First-principles data

ordered Hg0.75Zn0.25Se0.5Te0.5 (#38) / hybrid DFT (HSE06) / calculated smallest valence-to-conduction band gap at the same k-point: 0.205 eV
iridarsenite (iridium diarsenide) / evGW0@r²SCAN / calculated smallest valence-to-conduction band gap at the same k-point: 1.738 eV
AuBGeO4 (#82) / hybrid DFT (HSE06) / calculated smallest valence-to-conduction band gap at the same k-point: 2.568 eV
Zn6SeSTe4 (#23) / DFT (r2SCAN) / calculated smallest valence-to-conduction band gap at the same k-point: 0.971 eV
ordered TiPtGe0.5Si0.5 (#160), -3% biaxial strain in the (0001) plane, other dimensions held / DFT-PBEsol / calculated smallest valence-to-conduction band gap at the same k-point: 1.226 eV
BaRaCaSO6 (#216) / DD-RSH-CAM / calculated smallest valence-to-conduction band gap at the same k-point: 6.482 eV
HgZnSSe (R3m), -1% biaxial strain in the (0001) plane / r²SCANh / calculated smallest valence-to-conduction band gap at the same k-point: 0.635 eV / energy difference ΔE with respect to the unstrained lattice: 1.555 meV atom⁻¹ / mean in-plane stress σ∥ (positive = tensile): -1.037 GPa
RbBeCl3 (#36), +1.6% uniaxial strain along [001] / DFT (LDA) / calculated smallest valence-to-conduction band gap at the same k-point: 4.895 eV